{"formula": "4H-SiC", "sg": "P63mc", "case": "interstitial P, 4H polytype, charge +3", "xc": "r2SCAN + T-matrix", "remark": "not checked against measurements; the defect's scattering is probably a little low; a charged defect's resonance can depend on the cell's size", "frequency of the lowest phonon-scattering resonance, sharp or broad, determined from scattering phase shifts [THz]": 7.4}